crystal	symmetry	method	bulk elastic modulus [GPa]
BeSO4	I-4	r2SCAN+rVV10	39
LaRhO3	Pnma	r²SCAN	191
orthorhombic Ru₂Ge	#62	r²SCAN	255
Ba4In6O13	Iba2	r²SCAN	114
orthorhombic Cr₃BO₆	#62	r²SCAN	220
monoclinic Li₄PbMnO₆	#15	r2SCAN+U	95
Ca2InTaO6	P21/c	PBEsol	159
hexagonal YCuAl	#189	r²SCAN	88